compound & space group & method & energy of formation [eV/atom] & experiment \\
\hline
LiMgAlF6 & P-31c & DFT-r2SCAN & -3.7 & - \\
rhombohedral Al$_3$Fe$_3$YLu$_2$ & R$\bar{3}$m, #166 & DFT-r2SCAN & -0.3 & - \\
monoclinic ThLaPN$_4$ & Pm, #6 & r2SCAN+rVV10 & -1.6 & - \\
Cs2CeCl6 & I4/m & DFT-PBE & -2.1 & Cs2CeCl6 (phase not stated): formation enthalpy -1974.1 kJ/mol (298 K) \\
hexagonal ZnAuTa & P6$_3$/mmc, #194 & DFT-r2SCAN & -0.1 & - \\
Th2N2Se & P-3m1 & DFT-r2SCAN & -2.2 & - \\
tetragonal IrCrGaO$_6$ & P4$_2$nm, #102 & DFT-r2SCAN & -1.6 & - \\
rhombohedral Eu$_4$N$_2$HBr & R$\bar{3}$m, #166 & DFT-r2SCAN & -1.3 & - \\
monoclinic Cr$_2$BrCl$_3$ & Pm, #6 & r2SCAN+rVV10 & -1.3 & - \\
monoclinic VCrO$_5$ & Cc, #9 & r2SCAN+U & -1.9 & - \\
rhombohedral WMnCo$_2$O$_6$ & R3, #146 & r2SCAN+U & -1.8 & - \\
orthorhombic Al$_2$CsI$_5$Cl$_2$ & Fdd2, #43 & DFT-PBE & -1.1 & - \\